Simulation summary

According to HSE, Sn on Hf's site next to interstitial H in monoclinic HfO2 [P21/c] (charge 0, spin 1/2, about C1 symmetry, nucleus: O with 3 Hf at 2.12 to 2.20 Å and 1 Sn at 2.24 Å, 2.24 Å from the atom with the most spin) (remark: this charge is never the stable one) has a p-orbital spin population in the atom's PAW sphere of 0.064 electrons. At the r2SCAN on HSE06 geometries level, C on N's site in wurtzite AlN [P63mc] (charge 0, spin 1/2, about Cs symmetry, nucleus: Al with 4 N at 1.89 to 1.92 Å, 4.79 Å from the atom with the most spin) shows an e²qQ/h of ²⁷Al of 2.96 MHz and a N↑ − N↓ in the atom's Voronoi cell of 0.006 electrons. According to r2SCAN-D4//PBE0-D3(BJ), the gas-phase reaction PH2(NEtMe) → PH2(NHMe) + C2H4 (remark: not checked against measurements) has an enthalpy of activation at 298 K (one step) of 269.8 kJ mol⁻¹. At the r²SCAN level, an In atom (neighbours O at 2.05, 2.11, 2.16 and 2.28 Å; H at 1.88 Å; nearest metal In at 3.10 Å; 1.88 Å from the defect) at an O vacancy holding one H (charge +1; as H on metal; the missing O was bonded to 4 In; nearest metals In at 2.2 Å, In at 2.2 Å, In at 2.4 Å, In at 2.6 Å and In at 3.6 Å) in amorphous-phase In2O3 (remark: not checked against measurements; a learned potential made the glass; includes a lasting rearrangement of the glass; without the cell's charged background, about 0.2 eV higher per unit of positive charge; with the core hole its sign may differ) shows an In 1s binding energy shift without final-state effects, relative to the In average in the defect-free film of 0.21 eV and an initial-state In 1s core-level binding energy shift relative to the same atom in the defect-free structure of 0.26 eV.